Simulation summary

SnZn2SiO6 [R3], -2.4% biaxial strain in the (0001) plane; PBE0@PBE; theoretical smallest direct gap 5.486 eV
Sn2GeSiO8 [P2/m], +4.5% biaxial strain in the (001) plane, other dimensions held; HSE06@PBE; theoretical smallest direct gap 2.031 eV
ZnCdSeTe [P3m1], +1.6% uniaxial strain along [11-20]; DFT-PBEsol; theoretical smallest direct gap 0.614 eV
ordered AlP0.75Sb0.25 [Amm2]; DFT-HSE06; theoretical smallest direct gap 1.241 eV
Ti3GeO8 [Cmmm], on the lattice of Sn3GeO8; DFT-HSE06; theoretical smallest direct gap 2.784 eV
CaS [Fm-3m], on the lattice of SrS; DFT-PBEsol; theoretical smallest direct gap 3.149 eV; vs observed: unstrained CaS (Fm-3m): smallest direct gap = 5.3 eV
BaLiP [P-6m2]; MS2; theoretical smallest direct gap 0.955 eV
AlScY2O6 [P4/mmm]; DFT-PBE; theoretical smallest direct gap 2.383 eV